We ran PBEsol on the band of the Hf-Cl stretch of Cl bonded to Hf (the lower in wavenumber of 2 such; one mode per cell) at the reacting site after the step Si-O-H* + HfCl4 → Si-O-HfCl3* + HCl (earlier: SiCl4 binds at O-H and loses Cl as HCl, then H2O replaces the grafted group's Cl with OH, releasing HCl (three times)) on hydroxylated α-cristobalite SiO2(101) (single silanols, 4.9 OH/nm²) (supercell cross-section 1.6 nm²) (remark: the product may have lower forms) and found that its average bond length for the stretching mode is 2.392 Å.